Crystal, Symmetry, System, Functional, Electron work function [eV]
rhombohedral SrMgPdAg (11-20), R3m, 11.5 Å thick layer, HISS+SOC, 3.2